Simulation summary

crystal & space group & system & functional & remark & result \\
\hline
Sr6Hf6HO17 & I422 & - & r²SCAN & doubtful: the moment doesn't fit the electron count, so bands are partly filled on this k-mesh & largest local spin magnetic moment μ$_{spin}$ 0.061 μB \\
Ti$_{2}$TaC$_{3}$ & P$\bar{3}$m1 & - & OFR2 & doubtful: it includes the strain energy of another functional's geometry & heat of formation -0.97 eV/atom \\
MnSc$_{2}$Ge$_{2}$ & P4/mbm & (100)-oriented surface, 6.5 Å thin film & HISS & not the ground state & electron work function 3.34 eV \\
Ta$_{4}$LaO$_{12}$ & Im$\bar{3}$m & Sb at the Ta position, sublattice concentration 1/8 & vdW-DF-C09 & - & density of electronic states g(E) within roughly 0.4 eV on either side of the Fermi level 0.361 states/eV per atom \\
BiSbSeTe$_{2}$ & R$\bar{3}$m & two-dimensional crystal, thickness of 2 layers & HISS+SOC & - & m$_{e}$* 0.15 mₑ \\
GaRh$_{2}$YSi & P4/nmm & (100)-oriented surface, 8.1 Å thin film & HSE06 & - & electron work function 4.02 eV \\
MnSbS$_{2}$Cl & Pnma & (010)-oriented surface, 7.5 Å thin film & r²SCAN & not the ground state & EA 3.95 eV \\
AlGa$_{2}$AsTe$_{3}$ & Cm & (010)-oriented surface, 8.2 Å thin film & MS0 & - & ionization potential (IP) 5.49 eV \\
chalcopyrite InAgS$_{2}$ & - & Ta at the In position, sublattice concentration 1/8 & vdW-DF & doubtful: the moment doesn't fit the electron count, so bands are partly filled on this k-mesh & total spin moment m$_{s}$ of the cell 1.777 μB; largest local spin magnetic moment μ$_{spin}$ 1.025 μB \\
AuTa$_{5}$ & Cmmm & - & GGA-PBEsol & - & Debye characteristic temperature from elastic data 250.6 K \\
Ga$_{4}$CoCa & Pmma & neutral Co-site vacancy, vs. pure elements, 24 atoms/cell & GGA-PBEsol & - & energy of formation 1.19 eV \\
In$_{2}$Ni$_{4}$TiZr$_{3}$Sb$_{2}$ & C2 & - & HSE06 & - & heat of formation -0.70 eV/atom \\
Pt$_{6}$Mg$_{5}$Ca & Cmmm & Pb at the Mg position (site 2 of 3), sublattice concentration 1/15 & r2SCAN+rVV10 & doubtful: it includes the strain energy of another functional's geometry & energy of substitution 1.42 eV \\
SnGe$_{11}$ & Pm & Sb at the Ge position (site 1 of 11), sublattice concentration 1/44 & SevenNet-0 (machine-learned potential) & - & energy of substitution 0.24 eV \\
ordered inverse spinel TiZn$_{2}$O$_{4}$ & - & Pt at the Zn position (6-fold site), sublattice concentration 1/8 & r2SCAN+D3(BJ)-ATM & - & energy of substitution 4.13 eV \\
Ni$_{5}$Co$_{5}$Y$_{2}$ & Pmmm & Pd at the Ni position (next to 4 Co and 4 Ni), sublattice concentration 1/10 & HSE06 & doubtful: the cells may be in different spin or electronic states, so their differences needn't come from the stated change & energy of substitution -0.54 eV \\
Sb$_{4}$Te$_{3}$ & R$\bar{3}$m & vanadium at the Sb position (6-fold site), sublattice concentration 1/16 & PET-OMat-S (machine-learned potential) & - & energy of substitution -0.34 eV \\
AuCsC$_{2}$ & P4/mmm & (110)-oriented surface, 16.7 Å thin film & HSE06 & - & ionization potential (IP) 5.10 eV \\
Ta$_{2}$ScYO$_{8}$ & P2 & - & TASK & - & theoretical VBM–CBM gap 5.27 eV \\
Al$_{2}$GaMn & I4/mmm & (100)-oriented surface, 3.7 Å thin film & SOGGA & - & electron work function 4.00 eV \\
Cu$_{2}$Ag$_{7}$ & C2/m & neutral antisite Cu on the Ag sublattice (site 2 of 4), 27-atom simulation cell, Cu-rich chemical potentials & r²SCAN & - & energy of formation 0.31 eV \\
Ge$_{9}$Si$_{7}$ & R3m & neutral Ge-site vacancy (site 6 of 9), 48-atom simulation cell, Ge-rich chemical potentials & r²SCAN & doubtful & energy of formation 2.73 eV \\
NaAlP2Se6 & - & sheet & r²SCAN & - & ionization potential (IP) 6.45 eV \\
Rh$_{4}$IrNb$_{5}$ & P4/mmm & (101)-oriented surface, 8.4 Å thin film & r²SCAN & - & avg. NN distance r$_{NN}$ 2.672 Å; z$_{max}$ − z$_{min}$ of the slab's atomic positions 7.694 Å; minimum atomic pair distance r$_{min}$ 2.584 Å \\
MgAs$_{2}$P$_{2}$ & P2$_{1}$/c & - & GW (G0W0 from r2SCAN) & - & strong-absorption edge at α = 10 × 10⁴ cm⁻¹ 2.345 eV; reflectance at 589 nm 32.43 %; 589 nm refractive index 3.627; k (589 nm) 0.249; 193 nm refractive index 2.190; k (193 nm) 2.666 \\
Ti$_{8}$SiC$_{3}$ & R$\bar{3}$m & - & r2SCAN+SOC & - & density of electronic states g(E) within roughly 0.4 eV on either side of the Fermi level 0.654 states/eV per atom \\
CoSeS & P213 & (001) surface, 8.3 Å film & r²SCAN & - & surface energy 0.42 J/m² \\
GaCu$_{2}$AgS$_{4}$ & Pmn2$_{1}$ & - & GGA-PBEsol & - & density of electronic states g(E) within roughly 0.4 eV on either side of the Fermi level 0.617 states/eV per atom \\
VPd9Sn2 & P4/mmm & Si substituting for Sn, 1 in 4 & GGA-PBEsol & - & density of electronic states g(E) within roughly 0.4 eV on either side of the Fermi level 0.566 states/eV per atom; spin polarisation near the Fermi level 36.05 %; largest local spin magnetic moment μ$_{spin}$ 1.008 μB \\
Ru2B3 & P63/mmc & Os substituting for Ru, 1 in 16 & r2SCAN+SOC & doubtful: it includes the strain energy of another functional's geometry & energy of substitution 0.21 eV \\
ScIrGa & P-62m & (10-10) surface, 12.1 Å film & HSE06 & - & electron work function 3.44 eV \\
MgCd4S5 & R3m & (11-20) surface, 8.2 Å film & HSE12s & - & ionization potential (IP) 6.78 eV \\